Computed values

CoPdNi₂ in #187, (11-20) slab, 7.7 Å film
functional: EAM (force field)
γ_surf: 1.84 J m-2

pentavanadium octasulfide (V₅S₈) in #12, In substitutional on vanadium (site 3 of 3), 1 in 10
functional: GGA-PBEsol
substitution energy: 2.81 eV

Zr₃Se₄, (001)-cut slab, about 12 Å thick, with S for the outermost Se
functional: GGA-PBEsol
average nearest-neighbour interatomic distance: 2.545 Å
distance between the outermost atomic planes: 10.66 Å
distance from a substituted site to the nearest host atom in the film: 2.386 Å

Ni2Cu13 in P-1, (100) surface, 8.1 Å film
functional: HISS
calculated bandgap: 0.00 eV

Ni₆SiSb in #123, Cu substitutional on Si, 1 in 4
functional: SevenNet-l3i5 (machine-learned potential)
substitution energy: 1.83 eV

Dy₂IrRu₃Si₄ in #21
functional: PET-OMat-S (machine-learned potential)
formation energy: -0.96 eV per atom

Mg₄Au₂Sn in #166
functional: DFT-LDA
density of states within about 0.4 eV of the Fermi energy: 0.326 states/eV per atom

Ra₂LaMoO₆ in #139, F substitutional on O, 1 in 18
functional: GGA-PBEsol
density of states within about 0.4 eV of the Fermi energy: 0.457 states/eV per atom

WMo₂Si₆ in #69, (010) slab, 7.8 Å film
functional: rev-vdW-DF2
calculated bandgap: 0.00 eV

Be₈Se₅O₃ in #8
functional: PBEsol+D3(BJ)
formation energy: -1.25 eV per atom

Bi2O2ClBr in P4mm, sheet, 1 layer
functional: r²SCAN+rVV10
CBM effective mass: 0.27 m0

Ti2Co2Pd in P4/mbm, (101) surface, 5.3 Å film
functional: HSE06 hybrid DFT
remark: doubtful: it includes the strain energy of another functional's geometry
γ_surf: 2.30 J m-2